Q: What does vdW-DF3-opt2 give for tetragonal NaMg₂AlS₄ (space group I4̄2m) (remark: without LO-TO splitting)?
A: The highest-frequency Γ mode without LO–TO splitting is 433 1/cm.